Q: What does HSE06 give for the (10-10) AgAlLa4Zn2 surface [R-3m] (7.6 Å film)?
A: The work function φ is 2.9 eV.

Q: What does PET-OMat-S (machine-learned potential) give for Ti2CrZn [P4/mmm]?
A: The formation energy is -0.1 eV atom⁻¹.

Task: estimate the PBEsol+DMFT result for MnRh2S4 [I41/amd].
Answer: largest long-lived d-shell local moment in the paramagnetic state 4.684 Bohr magnetons and maximum short-time (τ = 0) d-shell moment 4.721 Bohr magnetons

Q: What does rev-vdW-DF2 give for Fe substituting for Mo (next to 3 S and 3 Se) in MoSSe [P3m1] (1 in 12)?
A: The total spin moment m_s of the cell is 2 Bohr magnetons and the highest spin moment of any atom is 1.739 Bohr magnetons.